r2SCAN molecular dynamics gives the recoil ejection of Si(CH3)3 from the surface of amorphous SiO2 bearing 2.1 trimethylsiloxy (OSiMe3) groups and 2.1 OH groups per nm² (single trajectory, recoil energy 11.59 eV, whole Si(CH3)3 group kicked along the outward surface normal, 1 Si–O bond to the surface, group's Si atom 2.09 Å below the topmost atom, 1.45 nm² cell, 0 K) (remark: a learned potential made the glass) an attractive force drawing Si(CH3)3 back to the surface after 10.3 fs of 4.25 eV/Å, an attractive force drawing Si(CH3)3 back to the surface after 20.8 fs of 3.96 eV/Å, an attractive force drawing Si(CH3)3 back to the surface after 31.3 fs of 3.48 eV/Å, an attractive force drawing Si(CH3)3 back to the surface after 44.8 fs of 2.99 eV/Å, an attractive force drawing Si(CH3)3 back to the surface after 61.3 fs of 2.59 eV/Å and an attractive force drawing Si(CH3)3 back to the surface after 80.8 fs of 1.64 eV/Å.